Simulation summary

crystal; space group; system; functional; V/N [Å^3/atom]
Sr₂Cl₂BrI; R3m; (0001) biaxial strain, ε = +3.6%; PET-MAD-S 1.6+D3(BJ) (machine-learned potential); 34.1
Er₅Ni₂In; I4/mcm; -; DFT-PBE; 24.0
GePb₃; P-4m2; -; DFT-PBEsol; 35.9
Se₃Cl₂; P2₁/c; uniaxial [100] strain of +2.4%; r²SCAN+D3(BJ); 26.6